DFT results

Calculations on OPb (Imm2) (+0.8% biaxial strain in the (001) plane) with r2SCAN yield a d_max from Pb to its first coordination shell of 2.684 Å and a relative change in the (001) interplanar spacing of -1.209 %.